Calculated properties

With harmonic transition-state theory on rev-vdW-DF2, we obtain for RhCl(CO)2* ⟶ RhCl(CO)* + CO* on Al/Rh-terminated RhAl(110) with an Cl areal density of 5.9 atoms per nm² (cell cross-section 1.01 nm^2) (remark: this method missed its lab check on clean surfaces' barriers; an adsorbed state may be short-lived; may be too fast, as any rise to the separated fragments isn't counted) a log10 of the forward rate constant in s⁻¹ (200 °C) of 4.7, a log10 of the forward rate constant in s⁻¹ (300 °C) of 6.0 and a log10 of the forward rate constant in s⁻¹ (400 °C) of 6.9. With harmonic transition-state theory on r²SCAN+rVV10//rev-vdW-DF2, we obtain for the surface reaction Mo(CH2CHCHCH2)3_ads → Mo(CH2CHCHCH2)2(CH2CHCHCH)_ads + H_ads on Mo(110) with 1.7 × 10¹⁴ cm⁻² of preadsorbed CH2CHCHCH2 (cell cross-section 1.75 nm^2) (remark: the same calculation in rev-vdW-DF2 missed its lab check on clean surfaces' barriers; any barrier to entering the layer is left out; may be too fast, as any rise to the separated fragments isn't counted) a log10 of the reaction probability per collision from the gas (300 °C, if the layer doesn't block it) of 0.0. Calculations on the decomposition of HCO* to CH* + O* over silicon-terminated Mo3Si(110) with preadsorbed carbon (11.1 atoms/nm²) (cell cross-section 1.35 nm^2) with harmonic transition-state theory on r²SCAN+rVV10//rev-vdW-DF2 (remark: the same calculation in rev-vdW-DF2 missed its lab check on clean surfaces' barriers; the surface itself rearranges; the layer rearranges into a lower form than its reference; the layer has a lower arrangement that the search missed; counts from the reactant's rearranged layer; may include a further rebuilding of the surface) yield a log10 of the forward rate constant in s⁻¹ (200 °C) of 2.5, a log10 of the forward rate constant in s⁻¹ (300 °C) of 4.4 and a log10 of the forward rate constant in s⁻¹ (400 °C) of 5.8. With rev-vdW-DF2, we obtain for an ordered monolayer of the phosphonic acid C2H7O3P (R-PO(OH)2 → RPO3H* + ½ H2, R = ethyl) on clean Pt(111) single-crystal surface (remark: not checked against measurements; a small difference, which magnifies errors; at one density or more, includes a rearrangement of the surface) a reaction energy per added molecule (on going from 4.28 to 5.00 per nm², negative if favourable) of -0.7 eV. Calculations on vacancy-assisted Bi migration in Ti3SiC2 in P63/mmc (occupying the Si lattice site, associated with a missing Si atom) with RPBE on r²SCAN geometries (remark: the same calculation in r2SCAN missed its lab check; diffusion in real samples may be far faster) yield an activation energy of diffusion with equilibrium vacancies (against bulk Si) of 2.58 eV. Calculations on planar-constrained hexagonal h-GaN with 8.33% of the cations replaced by Li and 16.7% by Si (stress-free, Ga36Si8Li4N48 SQS supercell, one configuration) with r²SCAN+rVV10 (remark: not checked against measurements) yield an energy relative to the wurtzite phase of 478.1 meV per formula unit. Calculations on the gas-phase reaction RuO(NH2)2F2 + NH3 → RuO(NH2)3F + HF with r²SCAN-D4//ωB97X-D3(BJ) (ωB97X-V for some structures) (remark: the same calculation in ωB97M-V missed its lab check on activation energies) yield an activation enthalpy at 298 K (from separated reactants, singlet path) of 14.5 kJ/mol. Calculations on the recoil ejection of SiO3 from the surface of (10-10) surface of β-phase Si3N4, originally clean, then O-substituted (2 N replaced by 3 O, 3.0 per nm²) (outward-normal kick to the whole SiO3 group incl. shared ligands, 1 Si-N and 3 O-Si bonds to the surface, Si 1.04 Å below the highest atom, 1.32 nm² cell, 0 K, one trajectory, 27.13 eV recoil) with r²SCAN molecular dynamics yield a gain in potential energy (at 66.2 fs) of 15.75 eV, a gain in potential energy (at 78.61 fs) of 16.23 eV, a gain in potential energy (at 93.87 fs) of 17.01 eV and a gain in potential energy (at 110.17 fs) of 16.39 eV. Calculations on the reaction GeH4(g) + H* → GeH3* + H2(g) (exchange with a surface group; the molecule's H atom bonds to the surface group's H atom, and the rest of the molecule stays on the surface) at a surface N atom on H-covered InN(000-1) (H on three top atoms in four, 1.30 nm² cell) with r²SCAN+rVV10 (remark: not checked against measurements; the saddle covers only part of the step) yield an activation barrier (from the adsorbed state) of 0.98 eV, a transition-state energy (relative to the separated reactants) of 0.66 eV, a reverse barrier (from the adsorbed products) of 0.63 eV and an overall barrier (largest rise from any state to a later one, desorption included) of 0.98 eV. With rev-vdW-DF2//r²SCAN+rVV10, we obtain for the etch step (*O)SiF3 + HF(g) + HF(g) → *OH + HF(g) + SiF4(g) (HF breaking the last Si-O back bond, with a second HF as the proton's relay; once the site has reacted with 2 HF) on amorphous SiO2 surface with 4.1 fluorine atoms per square nanometer (Si site with initial Si-F bond lengths of 1.56, 1.57 and 1.57 Å and Si-O of 1.60 Å, cleavage of the 1.60 Å bond, 1.45 nm² surface cell) (remark: r2SCAN+rVV10 missed its lab check on barriers; one patch of a glass that a learned potential made; one site of one small amorphous model; the surface is metastable, as it has a lower form) an activation barrier (from the adsorbed state) of 1.22 eV, a transition-state energy (relative to the separated reactants) of 0.25 eV and a reverse barrier (from the adsorbed products) of 0.74 eV. Calculations on a surface Ti atom (bonded to 5 O, and to O of the adsorbate; 1.5 Å below the adsorbate-free surface's top heavy atom) beside the adsorbed product of the step O-Ti(OtBu)3* + H2O → O-Ti(OH)(OtBu)2* + tBuOH (earlier: Ti(OtBu)4 binds at O-H and loses OtBu as tBuOH) on hydroxylated (001) surface of anatase TiO2 with 4.7 terminal OH groups per nm² (at a coverage of 0.78/nm²) with PBEsol ΔSCF on r²SCAN+rVV10 geometries (remark: its lab check passed, but had no case like this; the real surface's full reconstruction is left out; its calibration, in a metal, may not carry over; the product may have lower forms; less sure for a transition metal in a compound) yield a core-level Ti 2p3/2 binding energy (from the vacuum level of the adsorbate-free surface, calibrated to one measured line) of 462.94 eV. With r²SCAN on HSE06 geometries, we obtain for Na on Mg's site next to Ti on Mg's site in MgO in Fm-3m (charge -1, spin 1, about C2v symmetry, nucleus: Ti with 6 O at 2.13 to 2.20 Å, part of the defect and with the most spin) (remark: transition-metal guests' couplings missed their lab check; much of the isotropic part may be the PAW potential's error; the orbital term is left out, and may be large; in a test radical the isotropic part was over 25% off the all-electron value) an isotropic ⁴⁷Ti hyperfine coupling a of 23.4 MHz.